DFT results

Compound	Space group	System	Method	Calculated band gap E_g [eV]	observed
ordered Sc0.75In0.25N	Pm-3m, no. 221	-	mTASK	1.33	-
Cd2YSi2	I4/mmm, no. 139	-	MS1	0.00	-
ScAu4Sn	P6/mmm, no. 191	-	HSE06 hybrid DFT	0.00	-
ordered Mg0.75Zn0.25Se	R-3m, no. 166	at 7.5 GPa	RS-DDH	1.94	-
trimanganese silicide	Pm-3n, no. 223	-	PBEsol+DMFT	0.00	Mn3Si (Fm-3m): band gap 0 eV (metallic, no gap)
zinc-blende cadmium sulfide	-	-1% uniaxial strain along [001]	HSE06 hybrid DFT	1.88	unstrained CdS (cubic, F-43m): band gap 2.5 eV (direct)
NaSbSe2	R-3m, no. 166	-1.5% biaxial strain in the (11-20) plane	PBEsol+D3(BJ)	0.61	unstrained NaSbSe2 (Fm-3m): band gap 1.3 eV (298 K, approximate)
AlB2N3	I-4m2, no. 119	at 3 GPa	HSE06 hybrid DFT	4.58	-
Sn2TiS3Se3	P3m1, no. 156	at 1 GPa	OFR2	0.38	-
TaVW2	Imm2	-	GGA-PBEsol	0.00	-
SnSi5	Imm2, no. 44	-3% uniaxial strain along [001]	B3PW91	1.10	-
In2SnSi3O11	P1, no. 1	-	GGA-PBEsol	2.23	-